Computed values

We ran AM05 on Ni-site Pt (site 2 of 3) in CaHf2Ni9 [#12] (1 in 27) and found that its density of states N(E) averaged over approximately EF ± 0.4 eV is 1.087 states/eV per atom and its largest single-site spin moment (m_max) is 0.001 Bohr magnetons.
When ZnRu7Si8 [#227] (far pair) is calculated with WC, the density of states N(E) averaged over approximately EF ± 0.4 eV is 0.252 states/eV per atom.
We ran AM05 on Nb5Ru [#65] and found that its density of states N(E) averaged over approximately EF ± 0.4 eV is 0.848 states/eV per atom.
We ran r2SCAN meta-GGA on W-site Nb in ZnWF6 [#148] (1 in 4) and found that its density of states N(E) averaged over approximately EF ± 0.4 eV is 0.995 states/eV per atom.